Simulation summary

## CoBr2, sheet, on the lattice of CoCl2
PBEsol results
density of states within about 0.2 eV of the Fermi energy: 1.742 states/eV per atom
spin polarisation in the vicinity of the Fermi level: -77.74 %
maximum atom-resolved spin moment: 2.287 Bohr magnetons

## trigonal TaHfS₂Se₂ in P3m1, no. 156
r2SCAN+rVV10 results
density of states within about 0.2 eV of the Fermi energy: 0.358 states/eV per atom

## hexagonal SnSTe in P-6m2, no. 187
optB86b-vdW results
density of states within about 0.2 eV of the Fermi energy: 0.432 states/eV per atom

## NiGe in P6/mmm
r2SCAN results
density of states within about 0.2 eV of the Fermi energy: 0.638 states/eV per atom